According to transition-state theory on ωB97M-V//r²SCAN+rVV10, HfCl4 adsorbed on a full inhibitor layer of butanethiol (bound by BuSH → C4H9S* + H*; 0.7 per nm²) on dehydrated amorphous SiO2 with 1.4 free OH groups per nm² and strained, exposed Si atoms (1.45 nm² cell) (remark: not checked against measurements; one patch of a glass that a learned potential made; the slab has a lower form; with estimated vibrations) has a Arrhenius activation energy of molecular desorption (250 °C) of 1.18 eV, a log10 of the rate constant of molecular desorption in s⁻¹ (150 °C) of 3.7, a log10 of the rate constant of molecular desorption in s⁻¹ (250 °C) of 6.4 and a log10 of the rate constant of molecular desorption in s⁻¹ (350 °C) of 8.2.